First-principles data

r2SCAN+U+rVV10 predicts that CsCo4Cl8 (P3) has a nearest neighbours (Co–Cl) of 2.26 Å and a nearest neighbours (Cs–Cl) of 3.66 Å. r2SCAN predicts that Mn4Pt15Zn (P4/mmm) has a resistivity times mean free path along worst axis of 11.1 ×10⁻¹⁶ Ω m² and a spin polarisation of current of 12 %. r2SCAN gives Ni3SiS4 (C2) a states at the Fermi level per eV per atom of its element (Ni 3d) of 0.39, a states at the Fermi level per eV per atom of its element (Si 3p) of 0.026 and a states at the Fermi level per eV per atom of its element (S 3p) of 0.090. r2SCAN gives Ag4Se2F (Cmcm) a mean Bader charge (Ag) of 0.45 e, a mean Bader charge (Se) of -0.51 e and a mean Bader charge (F) of -0.78 e. r2SCAN+rVV10 gives Y3TeSe2 (P-3m1) an interband ε2 (3 eV) of 1.6 and an interband ε2 (5 eV) of 7.0. r2SCAN gives MgPd12Ag3 (P4/mmm) a volume of 15.4 Å³/atom. r2SCAN+rVV10 gives Cs3RbZn2Cl8 (P-3m1) a volume of 33.7 Å³/atom. r2SCAN+rVV10 gives CsPbSeF (R-3m) a field gradient Vzz (Cs) of 3.64 ×10²¹ V/m², a field gradient's asymmetry (Cs) of 0.00, a quadrupole coupling size (Cs) of 0.302 MHz, a highest NQR line (Cs) of 0.065 MHz, a field gradient Vzz (Pb) of 14.9 ×10²¹ V/m² and a field gradient's asymmetry (Pb) of 0.00. r2SCAN gives Ca2Ir3Si5 (C2/c) an electrons per atom (filled shells, Ir 5d) of 8.2, a band centre from the Fermi level (filled shells, Ir 5d) of -3.62 eV, an electrons per atom (filled shells, Si 3p) of 2.9 and a band centre from the Fermi level (filled shells, Si 3p) of -4.14 eV. r2SCAN predicts that AgPtF4 (I4/mcm) has a density of 7.45 g/cm³. r2SCAN+rVV10 gives BaSrAgSb (F-43m) a bulk over shear modulus of 1.65, a longitudinal sound speed of 3.35 km/s, a transverse sound speed of 1.94 km/s, a mean sound speed of 2.15 km/s, a Debye temperature of 200 K and a minimum lattice thermal conductivity of 0.39 W/(m K). r2SCAN+rVV10 shifted to the HSE06 gap predicts that Tl2TbScTe4 (P2/m) (remark: 4f levels left out) has a computed onset above band gap of 1.21 eV, an onset of direct absorption at 10 per μm of 2.30 eV, a direct absorption at 589 nm of 2.6 per μm and an efficiency of an ideal solar cell 0.5 μm thick by direct absorption of 6.5 %. r2SCAN gives MnPt5Cu2 (I4/mmm) a mean Bader charge (Mn) of 1.13 e, a mean Bader charge (Pt) of -0.38 e and a mean Bader charge (Cu) of 0.38 e. r2SCAN gives Sr13Al6Si8O (C2/m) an elastic constant (C46) of -1.7 GPa. r2SCAN predicts that HfZrFe2 (Fm-3m) has an interband ε2 (0.5 eV) of 33, an interband ε2 (0.75 eV) of 39, an interband ε2 (1 eV) of 39, an interband ε2 (1.25 eV) of 33, an interband ε2 (1.5 eV) of 27 and an interband ε2 (2 eV) of 22. r2SCAN gives ScMnPt2 (I4/mmm) a magnetic moment of 1.12 μB/atom. r2SCAN predicts that Nb4Ru7Ge6 (Im-3m) has a formation energy of -0.33 eV/atom. r2SCAN+rVV10 gives Tl3Mg2PaTe6 (C2/m) an energy above hull of 0.0 meV/atom, a cohesive energy of 3.49 eV/atom, a density of 7.09 g/cm³ and a formation energy with spin-orbit coupling of -0.746 eV/atom. r2SCAN gives La5AuIn4 (P4/mmm) (remark: metallic, and in good metals electrons carry most of the heat) a bulk over shear modulus of 2.48, a longitudinal sound speed of 3.29 km/s, a transverse sound speed of 1.68 km/s, a mean sound speed of 1.89 km/s, a Debye temperature of 180 K and a minimum lattice thermal conductivity of 0.38 W/(m K). r2SCAN+rVV10 gives C12H12Cl2N2O3 (P-1) a formation energy of -0.22 eV/atom. r2SCAN predicts that Zr5Sn2Ge2 (Cmce) has a permittivity at 633 nm (ε1) of 4.8 and a permittivity at 633 nm (ε2) of 16. r2SCAN predicts that YbNi4B (P6/mmm) has a mean Bader charge (Yb) of 1.47 e, a mean Bader charge (Ni) of -0.29 e and a mean Bader charge (B) of -0.29 e. r2SCAN predicts that CsAuPb2 (Cmcm) has a volume of 35.0 Å³/atom. r2SCAN predicts that LaMgCuAg (F-43m) has a permittivity at 633 nm (ε1) of -8.5 and a permittivity at 633 nm (ε2) of 16. r2SCAN+rVV10 predicts that CsSnS3 (P-1) has a gap slope with pressure of -121 meV/GPa, a computed gap slope with log volume of 1.24 eV, a computed least direct gap slope with log volume of 0.48 eV and a hydrostatic bulk modulus of 10.3 GPa. r2SCAN predicts that Ce2Np2N7 (Fd-3m) has an electron density of states mass of 4.3 m_e, an effective density of conduction states at 300 K of 2.2e+20 per cm³, a distance to the next conduction band of its spin of 0.09 eV, a distance to the conduction bottom of the other spin of 0.04 eV, a hole mass of 13 m_e and a hole density of states mass of 5.7 m_e. r2SCAN predicts that CrPt5 (P-62m) has an electrons per atom (filled shells, Cr 3d) of 4.8, a band centre from the Fermi level (filled shells, Cr 3d) of -2.06 eV, an electrons per atom (filled shells, Pt 5d) of 9.0 and a band centre from the Fermi level (filled shells, Pt 5d) of -3.45 eV. r2SCAN gives Yb2IrIn8 (P4/mmm) a states at Fermi level with spin-orbit coupling of 0.51 per eV per atom. HSE06 predicts that C16H15BrN2OS2 (P-1) has a computed band gap of 2.86 eV. r2SCAN+rVV10 predicts that ZnHPO4·H2O (P-1) has a bulk over shear modulus of 2.43, a longitudinal sound speed of 5.28 km/s, a transverse sound speed of 2.72 km/s, a mean sound speed of 3.05 km/s, a Debye temperature of 430 K and a minimum lattice thermal conductivity of 1.3 W/(m K). r2SCAN predicts that La5Ge2C2 (Pbam) has a plasma frequency of 0.96 eV, a rms Fermi velocity of 2.40 ×10⁵ m/s, a resistivity times mean free path of 137 ×10⁻¹⁶ Ω m², a lowest plasma frequency of 0.84 eV, a highest plasma frequency of 1.02 eV and a resistivity times mean free path along best axis of 124 ×10⁻¹⁶ Ω m². r2SCAN gives Cu2MgO4 (Pbcm) a computed band gap of 0.69 eV.